Simulation summary

Within GW (G0W0 from HSE06), InAlSbAs [P3m1] is found to have a calculated smallest direct gap of 0.867 eV.
delafossite YCuO2 [R-3m] was studied in HSE06, where its calculated smallest direct gap equals 4.071 eV and its hole mass (harmonic mean over directions) equals 2.632 m_e.
Sc$_{4}$TeSe$_{5}$ [C2, monoclinic] (+1.2% uniaxial strain parallel to [100]) was studied in HSE06, where its calculated smallest direct gap equals 1.877 eV, its hole mass (harmonic mean over directions) equals 0.364 m_e, its energy relative to the unstrained cell equals 0.787 meV/atom and its uniaxial stress, positive in tension equals 0.872 GPa.
Cd$_{2}$SSe [R3m, rhombohedral] was studied in HISS+SOC, where its calculated smallest direct gap equals 0.915 eV.
Na2In2S3Te [C2] (on the lattice of Ag2In2S3Te) was studied in HSE06, where its calculated smallest direct gap equals 2.906 eV and its hole mass (harmonic mean over directions) equals 0.783 m_e.
Within HSE06+D3, Mg2Ga2S5 [P-3m1] (-2% biaxial strain in the (0001) plane) is found to have a calculated smallest direct gap of 2.673 eV, an energy relative to the unstrained cell of 8.271 meV/atom and a mean in-plane stress, positive in tension of -3.302 GPa.
Within HSE06, Cd$_{2}$ScBiO$_{6}$ [R3, rhombohedral] is found to have a calculated smallest direct gap of 2.710 eV.
Within GLLB-SC, Ga$_{6}$PAs$_{5}$ [C2, monoclinic] (+3% uniaxial strain parallel to [100]) is found to have a calculated smallest direct gap of 0.941 eV.
Lu$_{2}$S$_{3}$ [R$\bar{3}$m, rhombohedral] was studied in HSE06+D3, where its calculated smallest direct gap equals 3.602 eV and its median energy of the optical transitions equals 7.128 eV.
Within GW (G0W0 from r2SCAN), Ba3SSe2 [P-3m1] (+1% biaxial strain in the (11-20) plane) is found to have a calculated smallest direct gap of 3.649 eV.
B$_{2}$Sc$_{3}$N$_{4}$P [I$\bar{4}$m2, tetragonal] was studied in evGW0@r2SCAN, where its calculated smallest direct gap equals 1.340 eV.
Within HSE12s, In$_{3}$GaPSb$_{3}$ [Pm, monoclinic] is found to have a calculated smallest direct gap of 0.309 eV.